{"compound": "Tl2BaSe2", "space_group": "R-3m", "method": "r2SCAN+rVV10", "distance to the next valence band [eV]": 1.10}
{"compound": "Cs2Zr(IO3)6", "space_group": "R-3", "method": "r2SCAN", "distance to the next valence band [eV]": 0.16}
{"compound": "zinc monoxide", "space_group": "Pbca", "method": "r2SCAN", "distance to the next valence band [eV]": 0.00}
{"compound": "LaGaOSe2", "space_group": "Pca2_1", "method": "r2SCAN", "distance to the next valence band [eV]": 0.01}
{"compound": "C17H16ClN2O2P", "space_group": "P-1", "method": "r2SCAN+rVV10", "distance to the next valence band [eV]": 0.15}
{"compound": "AgAsTeO6", "space_group": "P-31c", "method": "r2SCAN", "distance to the next valence band [eV]": 0.00}
{"compound": "C13H14N2O6S", "space_group": "P-1", "method": "r2SCAN+rVV10", "distance to the next valence band [eV]": 0.04}
{"compound": "KGeBr3", "space_group": "P21/m", "method": "r2SCAN+rVV10", "distance to the next valence band [eV]": 0.00}
{"compound": "BaAg2SeS", "space_group": "I4cm", "method": "r2SCAN+rVV10", "distance to the next valence band [eV]": 0.00}
{"compound": "BaYAgTe3", "space_group": "Cmcm", "method": "r2SCAN+rVV10", "distance to the next valence band [eV]": 0.00}
{"compound": "Ba5Se4S", "space_group": "Immm", "method": "r2SCAN+rVV10", "distance to the next valence band [eV]": 0.00}
{"compound": "CoAlO3", "space_group": "R-3", "method": "r2SCAN+U", "distance to the next valence band [eV]": 0.00}
{"compound": "C18H12F3NO3", "space_group": "P-1", "method": "r2SCAN+rVV10", "distance to the next valence band [eV]": 0.01}
{"compound": "RbNa5Be8O11", "space_group": "P-1", "method": "r2SCAN", "distance to the next valence band [eV]": 0.00}
{"compound": "Ba2Ag2S3", "space_group": "C2/m", "method": "r2SCAN+rVV10", "distance to the next valence band [eV]": 0.05}
{"compound": "InIrSe3", "space_group": "R-3", "method": "r2SCAN+rVV10", "distance to the next valence band [eV]": 0.22}
{"compound": "CsRb4CuSb2", "space_group": "R-3m", "method": "r2SCAN+rVV10", "distance to the next valence band [eV]": 0.00}
{"compound": "cubic calcium metatantalate", "method": "r2SCAN", "distance to the next valence band [eV]": 0.00}
{"compound": "Li3PrAs2", "space_group": "P-3m1", "method": "r2SCAN", "distance to the next valence band [eV]": 0.11}
{"compound": "CuAl5Se8", "space_group": "F-43m", "method": "r2SCAN", "distance to the next valence band [eV]": 0.00}
{"compound": "K2CeAu2Se4", "space_group": "C2/m", "method": "r2SCAN+rVV10", "distance to the next valence band [eV]": 0.53}
{"compound": "C8H6Br4", "space_group": "P2_1/c", "method": "r2SCAN+rVV10", "distance to the next valence band [eV]": 0.00}
{"compound": "SrBiCuS3", "space_group": "P2_1/m", "method": "r2SCAN", "distance to the next valence band [eV]": 0.13}
{"compound": "GaAlSe3", "space_group": "Cc", "method": "r2SCAN+rVV10", "distance to the next valence band [eV]": 0.13}
{"compound": "C14H14Br2O2Se", "space_group": "P-1", "method": "r2SCAN+rVV10", "distance to the next valence band [eV]": 0.00}
{"compound": "C2H12Cl4N6Zn", "space_group": "P-1", "method": "r2SCAN+rVV10", "distance to the next valence band [eV]": 0.00}
{"compound": "CsSmGeS4", "space_group": "P2_12_12_1", "method": "r2SCAN+rVV10", "distance to the next valence band [eV]": 0.00}
{"compound": "MgGa2Te3Se", "space_group": "P1", "method": "r2SCAN+rVV10", "distance to the next valence band [eV]": 0.02}
{"compound": "olivine-type NaTmGeO4", "method": "r2SCAN", "distance to the next valence band [eV]": 0.00}
{"compound": "CaHfSiO5", "space_group": "C2/c", "method": "r2SCAN", "distance to the next valence band [eV]": 0.03}
{"compound": "CsLiTl2Br8", "space_group": "R32", "method": "r2SCAN+rVV10", "distance to the next valence band [eV]": 0.00}
{"compound": "Tl2Ag2PdO6", "space_group": "C2/m", "method": "r2SCAN", "distance to the next valence band [eV]": 0.37}